DFT results

H/Si<sub>0.5</sub>Ge<sub>0.5</sub>(100)-(2×1) with two H per dimer, one on each atom, Cl atom (in ClOS; bonded to S) of reacted SOCl2 (split into ClOS (on Si) and Cl (on Ge)), coverage 0.82 × 10¹⁴ cm⁻² by PBEsol ΔSCF on r2SCAN+rVV10 geometries (remark: not checked against measurements; one random arrangement of the alloy; other products may be lower; less sure, as electrons probably drifted into a level that the hole pulls down) → Cl 2p3/2 core-level shift with respect to S-bound Cl in gaseous SOCl<sub>2</sub> -2.19 eV